DFT results

Calculations on Zn19Zr19NbN40 (space group Cm) with r2SCAN meta-GGA yield an E_form of -1.1 eV atom⁻¹.

Calculations on BaSrZnTeO₆ (space group #134) with r2SCAN+rVV10 yield a magnetic moment of 0.0 μ_B/atom.

With r2SCAN meta-GGA, we obtain for a (001)-oriented surface of LuHfN₂ (space group #141) a WF of 1.8 eV.

With r2SCAN meta-GGA, we obtain for the (010) surface of Ba7Al2Bi (space group Cmc21) (remark: on (010), with the saddle 1.53 eV below the gas) a r2SCAN N₂(g) dissociative chemisorption barrier of 0.00 eV.